Computed values

* (101) surface of α-cristobalite SiO2 with 4.9 chlorine atoms per square nanometer, etch step (*O)3SiCl + HCl(g) + H2O(g) → (*O)2SiCl2 + *OH + H2O(g) (HCl breaking the Si-O back bond, with H2O as the proton's relay), simulation box with 1.63 nm² in-plane area: r2SCAN+rVV10 (remark: charges from the smooth valence density) Bader charge of the reacting Si atom at the transition state 3.08 e, Bader charge of the reacting Cl atom at the transition state -0.73 e
* β-Si3N4(0001) with a mixed termination of 6.0 NH and 6.0 F per nm², etch step (*N)SiF3 + CH3F(g) → *N(CH3) + SiF4(g) (CH3F breaking the last Si-N back bond; once the site has reacted with 2 HF), simulation box with 1.50 nm² in-plane area: r2SCAN+rVV10 (remark: charges from the smooth valence density) Bader charge of the reacting Si atom at the transition state 3.26 e, Bader charge of the reacting N atom at the transition state -2.07 e, Bader charge of the reacting C atom at the transition state 0.09 e, Bader charge of the reacting F atom at the transition state -0.77 e